formula, space group, method, result
HgInUCl6, #163, r2SCAN+rVV10, absolute value of the nuclear quadrupole coupling constant of chlorine 7.98 MHz; highest zero-field quadrupole resonance frequency of the Cl nuclei 4.38 MHz
Li2AgScBr6, #146, r2SCAN+rVV10, effective mass of holes in the a–b plane 3.0 m₀; effective hole mass along the crystallographic c axis 2.5 m₀
CrRh4Ge2, #166, r²SCAN, Ge 4p orbital occupancy per atom 2.7; occupied Ge 4p band center relative to the Fermi level -4.49 eV
Na2PtIr2S6, C2/m, r2SCAN + spin-orbit coupling, valence-band spin-splitting energy 0.00 meV; spin-splitting parameter α of the valence band 0.00 eV Å; spin-splitting energy ΔE (CB) 0.00 meV; spin-splitting parameter α of the conduction band 0.00 eV Å
NdCuSb2, #129, r²SCAN, Nd 5d partial density of states at the Fermi level per eV per Nd atom 0.27; Cu 3d partial density of states at the Fermi level per eV per Cu atom 0.11; Sb 5s partial density of states at the Fermi level per eV per Sb atom 0.029; Sb 5p partial density of states at the Fermi level per eV per Sb atom 0.38
V4CrFe, P4/mmm, r²SCAN, reflectivity for light of wavelength 450 nm 54 %; reflectivity for light of wavelength 550 nm 56 %; reflectivity for light of wavelength 633 nm 56 %; reflectivity for light of wavelength 650 nm 57 %
BaTmFe4O7, P21, r2SCAN+U, effective density of states at the valence band edge at room temperature 1.4e+21 cm⁻³; ΔE to next VB (same spin) 0.00 eV; splitting between the highest spin-up and highest spin-down valence states 0.09 eV
SrSb, P-62m, r2SCAN+rVV10, Sr 4d partial density of states at the Fermi level per eV per Sr atom 0.013; Sb 5s partial density of states at the Fermi level per eV per Sb atom 0.002; Sb 5p partial density of states at the Fermi level per eV per Sb atom 0.041
Sr2RhPdBi4, #38, r2SCAN+rVV10, Rh 4d orbital occupancy per atom 8.6; occupied Rh 4d band center relative to the Fermi level -2.34 eV; Pd 4d orbital occupancy per atom 9.4; occupied Pd 4d band center relative to the Fermi level -3.23 eV; Bi 6s orbital occupancy per atom 1.8; occupied Bi 6s band center relative to the Fermi level -11.25 eV
SnS2, #194, r2SCAN+rVV10 shifted to the HSE06 gap, calculated offset of the absorption onset above the band gap 0.67 eV; photon energy at which the direct absorption coefficient reaches 10 μm⁻¹ 3.86 eV; direct contribution to the absorption coefficient at 589 nm 0.00 per μm; theoretical maximum power conversion efficiency of a 0.5 μm thick solar cell from direct absorption 4.6 %
CuMn5(PO4)4, #4, r2SCAN+U, maximum integrated spin magnetization within an atomic sphere 4.23 Bohr magnetons; average spin splitting in the highest 1 eV of occupied states 0.006 eV; avg. spin splitting (CBM to CBM + 1 eV) 0.00 eV; energy of the most stable non-altermagnetic spin configuration with respect to the most stable altermagnetic one -0.2 meV per magnetic atom
Li4NiGeO6, #5, r2SCAN+U shifted to the HSE06 gap, photon energy at which the direct absorption coefficient reaches 1 μm⁻¹ 3.56 eV; calculated offset of the absorption onset above the band gap 0.37 eV; photon energy at which the direct absorption coefficient reaches 10 μm⁻¹ 3.62 eV; direct contribution to the absorption coefficient at 589 nm 0.00 per μm; theoretical maximum power conversion efficiency of a 0.5 μm thick solar cell from direct absorption 0.9 %
NaNiF3, Pnma, r2SCAN+U, Ni 3d orbital occupancy per atom 8.1; centroid of the occupied Ni 3d PDOS (E_VBM = 0) -1.58 eV; F 2p orbital occupancy per atom 5.8; centroid of the occupied F 2p PDOS (E_VBM = 0) -2.85 eV
Sc5As2Te2, #64, r²SCAN, D(EF) with spin-orbit interaction 0.48 per eV per atom
Sr2PdCu, #11, r²SCAN, N(EF) 0.45 per eV per atom
Y3Cu2CmO8, P4mm, r²SCAN, formation enthalpy -2.90 eV atom⁻¹
YSc2GaO, P4/mmm, r²SCAN, unscreened Drude ħω_p 3.81 eV; smallest eigenvalue of the unscreened plasma frequency tensor 3.75 eV; lowest plasmon energy 9.16 eV; plasmonic quality factor −ε1/ε2 at 633 nm 0.08; solar absorptance αs (opaque) 47 %; daylight transmission at 10 nm thickness 23 %
C16H10N4O8Zn2, #14, r2SCAN+rVV10, Bader volume averaged over Zn sites 9.5 Å3; Bader volume averaged over C sites 9.1 Å3; Bader volume averaged over O sites 15.8 Å3; Bader volume averaged over N sites 14.6 Å3; Bader volume averaged over H sites 5.7 Å3
TlCaUCl6, #163, r2SCAN+U, on-site magnetic moment m_U 2.72 Bohr magnetons
C7H6CuIN4, #5, r2SCAN+rVV10, C44 10.4 GPa; C55 10.3 GPa; C66 13.7 GPa; C15 -5.2 GPa; C25 0.5 GPa; C35 -7.4 GPa
Cs2CoFeS4, #70, r2SCAN+rVV10, (ρλ)_max (worst transport axis) 295 ×10⁻¹⁶ Ω m²; current spin polarisation P 100 %
Mg2NiO3, C2/m, r2SCAN+U, net spin moment 0.00 μB/atom
C15H10BF2NO, P-1, r2SCAN+rVV10, formation enthalpy -0.38 eV atom⁻¹
ordered Ba0.5Ca0.5Te, #160, r2SCAN+rVV10, first-neighbor distance r(Ca–Te) 3.20 Å; first-neighbor distance r(Ba–Te) 3.46 Å